[HSE06 ΔSCF on r2SCAN+rVV10 geometries] hydroxylated monoclinic HfO2(-111), with 2.3 terminal OH and 2.3 bridging OH per nm², N atom (bonded to 2 H and N, and to Hf of the surface; donating an H bond to O) of intact adsorbed N2H4, coverage 0.76 per nm² (remark: its lab check passed, but had no case like this): N 1s BE (vs. E_vac of the adsorbate-free surface, one-point calibration to experiment) = 405.70 eV
[r2SCAN+rVV10] InF3 surface with (01-12) orientation, reaction In* + 3 F* + Sn(acac)2(g) → In vacancy + InF2(acac)(g) + SnF(acac)(g) at a top In atom (originally bonded to 6 F), surface area of 1.17 nm² per cell (remark: this method missed its lab check on which materials etch): overall reaction energy per atom removed = 3.90 eV